Compound, Symmetry, Case, Functional, Remark, Result
electron-induced heterolytic cleavage of an isolated CF2ICF2I molecule into CF2I⁺ and CF2I⁻ ions, -, "parent molecule: tetrafluoro-1,2-diiodoethane", B2GP-PLYP-D3(BJ)//ωB97X-D3(BJ), not checked against measurements, thermodynamic threshold energy at 0 K 9.26 eV
"hydrogenated amorphous silicon carbonitride (a-SiCN:H, 39 at.% H, Si36N22C28H54 cell)", -, "reaction Si-H + HBr → Si-Br + H2 of one molecule with one Si-H bond, attack at Si bearing 1 H, 2 N and 1 C, leaving H attached to 1 Si, at one 1.5 Å bond selected for a low-energy TS", r2SCAN on r2SCAN+rVV10 geometries, "barely checked against measurements; the glass is a bond-switching model; probably about 0.2 eV too low, to judge by coupled cluster on molecules", ΔE‡ (relative to the separated gas molecule and glass) 0.81 eV; activation energy relative to the molecule's lowest-energy state next to the bond 1.06 eV
LiO3Ta, R3c, "LiNbO3-type phase, stretched in the [10-10] direction under uniaxial stress conditions", r2SCAN meta-GGA, -, strain energy at 1% tensile strain 0.6 meV/atom; strain energy at 2.5% tensile strain 3.9 meV/atom; strain energy at 5% tensile strain 15.2 meV/atom; strain energy at 7.5% tensile strain 32.6 meV/atom; strain energy at 8.8% tensile strain 42.8 meV/atom; strain energy at 9.5% tensile strain 49.2 meV/atom
interstitial O in amorphous InGaZnO4 (cooled at 3 K/ps), -, "at a site where it rests at charge 0 as a peroxide ion, with O bonded to Ga at 2.02 Å, In at 2.22 Å, and O bonded to In at 2.16 Å, In at 2.24 Å, Fermi level at the conduction band minimum, against ½O2", DD-PBE0, "a learned potential made the glass; not checked against measurements, and a related check on crystals missed; a single hole may be bound too weakly; one site in one model", formation energy of the defect in the -1 charge state 0.11 eV
pair of neutral B and Hf atoms in vacuum, -, "lowest electronic state found, relative to the separated-atom limit", scalar-relativistic CCSD(T), "not checked against measurements; lacks spin-orbit coupling, which matters here", E_int at R = 1.5 Å 2.061 eV; E_int at R = 1.8 Å -1.474 eV
"ruthenium thermal ALD on Ru(0001), precursor Ru(CO)5, second reactant O2, third reactant H2", -, "doses: 10 Pa for 2 s then 100 Pa for 10 s then 100 Pa for 10 s, with 5 s purges", a mean-field microkinetic model on r2SCAN+rVV10//rev-vdW-DF2 (worse than guessing on published processes), "this model missed its lab check; the model has no sink for the precursor's carbon, so any that stays limits growth; no sign that the precursor is stable", maximum ALD window temperature in a 50–400 °C scan 75 °C
aqueous Si-N bond scission in Si(NH2)2F-NH2 (a cluster representing silicon nitride) by HF in the presence of H3O⁺, -, "3 extra explicit H2O, [preassociated etchant] = 1 M, associative mechanism", ωB97M-V/C-PCM//B3LYP-D4, this method missed its lab check, "ΔG_IM4 relative to the sum of the isolated reactants (adduct, T = 25 °C) -119.4 kJ/mol; Gibbs free energy change at 25 °C from the separated reactants to the third transition state (3 H transfers) -102.7 kJ/mol; Gibbs free energy at 25 °C of adduct intermediate Int5 referenced to the infinitely separated reactants -192.0 kJ/mol; G_rel of the 4th TS (Si–N bond-breaking step, 25 °C, separated reactants as reference) -138.9 kJ/mol; relative free energy of the product complex (PC) at 25 °C, with the sum of the isolated reactants set to zero -201.4 kJ/mol"
perovskite SrTiO3 with 3 Y for Sr and 3 Al for Ti in 8 formula units, -, "one quasi-random cell, stress-free, space group P1", r2SCAN+rVV10, not checked against measurements, average Al–ligand bond length 1.915 Å; smallest nearest-neighbor distance around Al 1.897 Å; Al-site ECoN 6; Δr_max(Al) from the ideal site 0.03 Å; Δr_max(O) from the ideal site 0.57 Å
untwisted bilayer WSe2 with stacking sequence AbA-AbA, -, "biaxial strain of +2%, stacking sequence read from the bottom up, capital letters denote anions", rev-vdW-DF2, not checked against measurements; sensitive to the choice of valence shells, energy relative to AbA BcB stacking 79.12 meV per unit cell; spacing of the atomic planes bounding the van der Waals gap 3.797 Å
AlN(0001) with 3/4 ML of F (1 ML = one per top-layer Al atom), -, surface N atom (bonded to 4 Al; 2.2 Å below the surface's top heavy atom; one of 7 alike), PBEsol ΔSCF on r2SCAN+rVV10 geometries, "its lab check passed, but had no case like this; the slab has an unscreened polarization field", "E_B(N 1s) (E_vac = 0, calibrated to one experimental line) 403.53 eV"
breakdown of Co(CO)2 already adsorbed on cobalt (0001) into Co(CO)* and CO*, -, -, r2SCAN+rVV10//rev-vdW-DF2, the same calculation in rev-vdW-DF2 missed its lab check, "forward barrier E_a,fwd, referenced to the adsorbed reactant 0.21 eV"
gaseous RhF5, -, name: rhodium pentafluoride, ωB97M-V//ωB97X-D3(BJ), -, "ΔE_relax (cation, neutral geometry → cation geometry) -0.23 eV; energy change on structural relaxation of the anion after vertical electron attachment -0.50 eV"